[r²SCAN shifted to the HSE06 gap] BaBiO2F [P21/m, monoclinic]: refractive index n at 43° from [100] (λ = 589 nm) = 1.82, refractive index at 15° from [001] at a wavelength of 589 nm = 1.93, refractive index nb at 589 nm = 1.95
[r²SCAN+U] ZFO (ZnFe2O4) [R3m, rhombohedral]: mean Bader charge on zinc atoms = 1.35 e, mean Bader charge on iron atoms = 1.90 e, mean Bader charge on oxygen atoms = -1.29 e
[r²SCAN+rVV10] Rb2CdThSe4 [P2/m, monoclinic]: Vzz(Cd) = 6.20 ×10²¹ V/m², EFG asymmetry parameter η at the Cd site = 0.40, Vzz(Th) = 9.62 ×10²¹ V/m², EFG asymmetry parameter η at the Th site = 0.30, absolute value of eQV_zz/h at the thorium nucleus = 724 MHz, Th NQR frequency ν_NQR (highest line) = 213 MHz
[r²SCAN+U shifted to the HSE06 gap] Sr3CrSbO7 [I4mm, tetragonal]: theoretical E_onset − Eg = 1.91 eV, photon energy hν at the 10 per micron onset of direct absorption = 4.79 eV, α_dir(589 nm) = 0.00 per μm, photovoltaic efficiency limit of a 0.5 μm film from direct optical transitions = 3.9 %